Simulation summary

Task: estimate the BEEF-vdW result for a neutral Ni vacancy (site 2 of 3) in Fe4PtNi3 (No. 123) (32-site supercell).
Answer: density of states N(E) averaged over approximately EF ± 0.4 eV 0.784 states/eV per atom, spin polarization near EF -52.51 %, total spin magnetic moment of the cell 52.6 μB and maximum local spin moment 2.781 μB